Calculated properties

r²SCAN+rVV10 predicts that antipolar orthorhombic Pbca ZrO2 with 3.12% uncompensated O vacancies on the O sites (clamped to the polar phase's (111) plane at 0% biaxial strain, in its own lowest orientation, Zr32O62 cell) has an average QTAIM atomic charge of Zr of 2.61 e and an average QTAIM atomic charge of O of -1.35 e.